Simulation summary

When ordered AlP0.5As0.5 (R3m, No. 160) (-2% biaxial strain in the (0001) plane) is calculated with GGA-PBE, the mean electron mass is 0.32 m_e.
When TiHfCN (P4/mmm, No. 123) (-2.4% biaxial strain in the (100) plane) is calculated with SevenNet-l3i5 (machine-learned potential), the volume is 10.9 Å³/atom.